First-principles data

tetragonal Ba2SrOsO6 (space group I4/m); r²SCAN; cell volume per atom: 15.6 Å³/atom